DFT results

optB88-vdW run on hexagonal HfZrN2 [#187] (remark: doubtful: it includes the strain energy of another functional's geometry) finished: heat of formation = -2.00 eV per atom
DFT (PBEsol) run on monoclinic ZrTaNbMo3C6 [#6] finished: heat of formation = -0.34 eV per atom
r2SCAN meta-GGA run on orthorhombic NbSn2 [#70] (remark: doubtful: it includes the strain energy of another functional's geometry) finished: heat of formation = -0.11 eV per atom
MACE-MPA-0 (machine-learned potential) run on tetragonal GaAl2NP2 [#119] finished: heat of formation = -0.65 eV per atom
SCAN run on tetragonal Ca2PbTiO6 [#87] (remark: doubtful: it includes the strain energy of another functional's geometry) finished: heat of formation = -2.65 eV per atom
r2SCAN meta-GGA run on VGe2 [P6222] (remark: doubtful: it includes the strain energy of another functional's geometry) finished: heat of formation = -0.12 eV per atom
DFT (PBE) run on hexagonal niobium gallium carbide (Nb2GaC) [#194] (remark: doubtful: it includes the strain energy of another functional's geometry) finished: heat of formation = -0.57 eV per atom
r2SCAN meta-GGA run on rhombohedral NaLiTaVO6 [#146] (remark: doubtful: it includes the strain energy of another functional's geometry) finished: heat of formation = -2.61 eV per atom